Simulation summary

Within DFT (r2SCAN), Mn2FeRu (#216) is found to have a colour CIELAB (L*) of 81, a colour CIELAB (a*) of -1, a colour CIELAB (b*) of 1 and a colour CIELAB (C*) of 2. Within DFT (r2SCAN), Sr2MgAg2 (#15) is found to have a colour CIELAB (L*) of 89, a colour CIELAB (a*) of 1, a colour CIELAB (b*) of 2 and a colour CIELAB (C*) of 2. Within DFT (r2SCAN), LaPdTl (#189) is found to have a colour CIELAB (L*) of 77, a colour CIELAB (a*) of 1, a colour CIELAB (b*) of 9 and a colour CIELAB (C*) of 9. CoGa2 (#139) was studied in DFT (r2SCAN), where its colour CIELAB (L*) equals 75, its colour CIELAB (a*) equals 0.00, its colour CIELAB (b*) equals 7 and its colour CIELAB (C*) equals 7.